First-principles data

formula  case  functional  H–B bond length at the defect [angstrom]  average O–B bond length over 3 bonds to the defect O [angstrom]
cubic boron nitride  interstitial H paired with substitutional O on the N site (H_i–O_N), charge 0, C3v symmetry  PBEsol at r²SCAN's lattice  1.139  1.549